Computed values

Compound  Space group  System  Theory  Remark  Result
clean Si(100)-p(2×2) surface with asymmetric dimers  -  surface Si atom (bonded to 3 Si, and to F of the adsorbate; 0.3 Å below the adsorbate-free surface's top heavy atom) beside reacted SiF4 (split into F3Si (on Si) and F (on Si)), adsorption density 0.85 nm⁻²  r2SCAN on r2SCAN+rVV10 geometries  other products may be lower  Bader charge of Si (ground state) 0.75 e; Bader charge of Si (with the core hole, counting its charge) -0.20 e
α-quartz SiO2  P3221  Zr on Si's site next to interstitial O, charge -2, atom: Si with 5 O at 1.68 to 1.78 Å, 1.7 Å from the defect  r2SCAN  -  Bader charge of Si (ground state) 3.24 e; change in the Bader charge of Si (from the perfect crystal) 0.01 e
(111)-oriented CoSi<sub>2</sub> with a bare surface ending in the atomic planes Si, Co, Si  -  surface Si atom (bonded to 3 Co and 3 Si, and to Ta of the adsorbate; level with the adsorbate-free surface's top heavy atom) beside intact adsorbed TaCl5, adsorption density 0.91 nm⁻²  r2SCAN on r2SCAN+rVV10 geometries  at best metastable, as a reacted form is lower  Bader charge of Si (ground state) 0.53 e; Bader charge of Si (with the core hole, counting its charge) -0.37 e
4H-SiC  P63mc  vacancy of C, 4H polytype, charge -2, on the C site with 4 Si at 1.89 Å, atom: Si with 3 C at 1.90 to 1.97 Å and 1 Si at 2.46 Å, 1.9 Å from the defect  r2SCAN  the vacancy's electrons may be shared out unevenly  Bader charge of Si (ground state) 1.64 e; change in the Bader charge of Si (from the perfect crystal) -1.09 e
0.25 ML O(hcp)/Ru(0001)-(2×2)  -  Si atom (bonded to 3 Cl and Si) of intact adsorbed Si2Cl6, adsorption density 0.99 nm⁻²  r2SCAN on r2SCAN+rVV10 geometries  at best metastable, as a reacted form is lower  Bader charge of Si (ground state) 1.90 e; Bader charge of Si (with the core hole, counting its charge) 1.28 e; adsorbate's gain of Bader electrons with the core hole (which overstates the charge transfer) 0.82
amorphous Si3N4 with 4.3 NH2 and 4.3 NH per nm²  -  Si atom (in F3Si; bonded to 3 F, and to N of the surface) of reacted SiF4 (split into F3Si (on N) and F (on Si)), coverage 0.86 per nm²  r2SCAN on r2SCAN+rVV10 geometries  one small patch, and a learned potential made the glass; the surface is metastable, as it has a lower form; other products may be lower  Bader charge of Si (ground state) 3.21 e; Bader charge of Si (with the core hole, counting its charge) 3.44 e; adsorbate's gain of Bader electrons with the core hole (which overstates the charge transfer) 0.41
clean NiSi(010) surface (indexed in Pnma with b as the shortest axis)  -  surface Si atom (bonded to 4 Ni and Si, and to O of the adsorbate; 0.1 Å above the adsorbate-free surface's top heavy atom) beside adsorbed atomic O, adsorption density 0.89 nm⁻²  r2SCAN on r2SCAN+rVV10 geometries  the thin slab distorts; the surface is metastable, as it has a lower form; a bond of the surface opens  Bader charge of Si (ground state) 1.09 e; Bader charge of Si (with the core hole, counting its charge) 0.40 e
amorphous Al<sub>2</sub>O<sub>3</sub> with 7.2 OH groups/nm²  -  Si atom (bonded to 3 Cl and Si) of intact adsorbed Si2Cl6, adsorption density 0.90 nm⁻²  r2SCAN on r2SCAN+rVV10 geometries  one small patch, and a learned potential made the glass; the surface is metastable, as it has a lower form; a bond of the surface opens  Bader charge of Si (ground state) 2.04 e; Bader charge of Si (with the core hole, counting its charge) 1.38 e; adsorbate's gain of Bader electrons with the core hole (which overstates the charge transfer) 0.09
Si2N2O  Cmc21  vacancy of O next to a vacancy of O, charge -2  r2SCAN  the vacancy's electrons may be shared out unevenly  Bader charge of Si (one atom 1.6 Å from the defect's centre) 1.91 e; Bader charge of Si (one atom 1.7 Å from the defect's centre) 1.98 e; Bader charge of Si (one atom 1.9 Å from the defect's centre) 2.04 e; Bader charge of N (one atom 2.0 Å from the defect's centre) -2.32 e; Bader charge of Si (one atom 2.0 Å from the defect's centre) 2.03 e; Bader charge of N (one atom 2.1 Å from the defect's centre) -2.35 e
(2×2) phase of fcc-site O on Ir(111) at 1/4 ML coverage  -  Si atom (bonded to 3 Cl and Si; one of 2 alike) of intact adsorbed Si2Cl6, adsorption density 0.98 nm⁻²  r2SCAN on r2SCAN+rVV10 geometries  at best metastable, as a reacted form is lower  Bader charge of Si (ground state) 2.25 e; Bader charge of Si (with the core hole, counting its charge) 1.32 e; adsorbate's gain of Bader electrons with the core hole (which overstates the charge transfer) 0.52; range of the initial-state Si 2p3/2 shifts over the like atoms (highest less lowest) 0.13 eV
bare anatase TiO2(101)  -  Si atom (in C3H9Si; bonded to 3 C, and to O of the surface) of the adsorbed product of the step SiMe3(NMe2) → SiMe3* + NMe2*, coverage 0.86 per nm²  r2SCAN on r2SCAN+rVV10 geometries  the product may have lower forms  Bader charge of Si (ground state) 2.88 e; Bader charge of Si (with the core hole, counting its charge) 2.16 e; adsorbate's gain of Bader electrons with the core hole (which overstates the charge transfer) 0.26
clean C54-TiSi<sub>2</sub>(001)  -  surface Si atom (bonded to 4 Ti and 2 Si, and to Al of the adsorbate; 0.1 Å below the adsorbate-free surface's top heavy atom) beside intact adsorbed AlMe2Cl, adsorption density 0.64 nm⁻²  r2SCAN on r2SCAN+rVV10 geometries  the thin slab distorts; the surface is metastable, as it has a lower form; at best metastable, as a reacted form is lower  Bader charge of Si (ground state) -1.04 e; Bader charge of Si (with the core hole, counting its charge) -1.42 e
gaseous bis(tert-butylamino)silane (SiH2(NHtBu)2)  -  Si atom (bonded to 2 H and 2 N), molecule in isolation  r2SCAN on r2SCAN+rVV10 geometries  -  Bader charge of Si (ground state) 2.88 e; Bader charge of Si (with the core hole, counting its charge) 2.44 e